DFT results

CrNiSe2 (space group P-3m1), Bi_Se, 1 in 18 by PBEsol → density of states within about 0.4 eV of the Fermi energy 0.653 states/eV per atom, spin polarization ratio near the Fermi energy 36.13 %, net spin magnetic moment per cell 21.56 Bohr magnetons, maximum site-projected spin moment 2.675 Bohr magnetons
Pt2CuAl6 (space group P-3m1) by r2SCAN → density of states within about 0.4 eV of the Fermi energy 0.331 states/eV per atom
BiSbTe3 (space group R3m), ultrathin sheet, 2 layers by LDA → IP 5.07 eV
211 MAX phase Zr2AlC, neutral Vac_Al, 32-atom cell, from the pure elements by LDA (remark: doubtful: it includes the strain energy of another functional's geometry) → defect formation enthalpy ΔH_f 2.65 eV
GaP (gallium phosphide) (space group R-3m), neutral Vac_Ga, 28-atom cell, P-rich by rSCAN (remark: doubtful: it includes the strain energy of another functional's geometry) → defect formation enthalpy ΔH_f 2.51 eV
BiSbBr6 (space group C2) by PBE+D3(BJ) → electron effective mass 0.61 mₑ
CuAl2-type Ta2Ni (space group I4/mcm) by optB88-vdW (remark: doubtful: it includes the strain energy of another functional's geometry) → E_form -0.23 eV atom⁻¹
NbS2 (niobium disulfide) (space group I41/amd), (001) facet, 7.2 Å film by PBEsol → WF 5.05 eV
CdZn2Se3(11-20) surface (space group P3m1), 6.1 Å film by HSE06@PBE → IP 6.25 eV
MoN (molybdenum mononitride) (space group P63/mmc), (11-20) facet, 5.6 Å film by r2SCAN → theoretical energy band gap 0.00 eV; vs measured: bulk MoN (phase not stated): band gap 0 eV (a metal, no gap)
ordered Ge0.375Si0.625 (space group P3m1), under -3% of biaxial strain in the (0001) plane by PBE → theoretical energy separation between the highest filled and lowest empty states 0.157 eV
ZrTaC2(10-10) surface (space group R-3m), 4.6 Å film by PBEsol → density of states within about 0.2 eV of the Fermi energy 0.652 states/eV per atom